crystal	symmetry	case	theory	ΔE_sub [eV]
In4AlN2As3	Cm	Cd substituting for In (next to 4 As), 1 in 12	r2SCAN meta-GGA	0.58